{"formula": "w-AlN", "case": "interstitial N adjacent to interstitial N (N_i–N_i), Cs-symmetric defect, net charge +2", "xc": "HSE06 at r2SCAN's lattice", "d_min(N–N) at the defect [Å]": 1.257}